DFT results

a shorted capacitor of polar (Pca21) Hf0.5Zr0.5O2 (001) between Ti-ended TiN(111) electrodes (8 cation planes thick, ordered alloy, rock-salt TiN strained to fit the film, abrupt single-domain model, polarization counted from cubic fluorite, with 1 O added for each outermost cation at its top interface, at the bottom electrode) was studied in RPBE on r²SCAN+rVV10 geometries (remark: the same calculation in r2SCAN+rVV10 missed its lab check; a band edge is near the Fermi level in r2SCAN+rVV10, so carriers may spill into the film; electrons in the film probably pin an interface's barrier; includes any change in the interface's bonding), where its change in the electron barrier on polarization switching (pointing away from the electrode minus toward it) equals 0.44 eV.

Within PBEsol with a finer k-mesh on r²SCAN+rVV10 geometries, (0001)-oriented wurtzite Al0.67Sc0.33N between shorted (111)-oriented platinum electrodes (8 cation planes thick, ordered alloy with zigzag chains of the rarer cation, fcc Pt strained to fit the film, abrupt single-domain model, with 1 N removed and 1 O added for each outermost cation at its top interface, at the top electrode) (remark: the same calculation in r2SCAN+rVV10 missed its lab check; a band edge is near the Fermi level in r2SCAN+rVV10, so carriers may spill into the film; includes any change in the interface's bonding) is found to have a change in the electron barrier on polarization switching (pointing away from the electrode minus toward it) of 1.71 eV.

Within TASK on r²SCAN+rVV10 geometries, (0001)-oriented wurtzite Al0.67Sc0.33N between shorted (110)-oriented molybdenum electrodes (8 cation planes thick, ordered alloy with zigzag chains of the rarer cation, bcc Mo strained to fit the film, single domain, with 1/3 F added for each outermost cation at its top interface, at the bottom electrode) (remark: the same calculation in r2SCAN+rVV10 missed its lab check; an interface reacted; includes any change in the interface's bonding) is found to have a change in the electron barrier on polarization switching (pointing away from the electrode minus toward it) of -0.41 eV.